DFT results

Within SOGGA, Cd1 S6 Zn5 [No. 146] (+4.5% uniaxial strain along [11-20]) is found to have a directionally averaged hole effective mass (harmonic mean) of 0.404 mₑ. As2 K1 Pb2 Rb1 [No. 156] was studied in MGGAC, where its directionally averaged hole effective mass (harmonic mean) equals 0.491 mₑ.